First-principles data

Formula & Symmetry & Functional & Bulk modulus B [GPa] \\
\hline
SnLiS2 & R-3m & r²SCAN+rVV10 & 54 \\